DFT results

1. GaAuZr(11-20) surface (P6₃mc), 6.5 Å thin film: r²SCAN+SOC theoretical bandgap energy 0.00 eV
2. Ca₂SrTe₃(010) surface (Immm), 16.1 Å thin film: DFT (PBEsol) theoretical bandgap energy 1.57 eV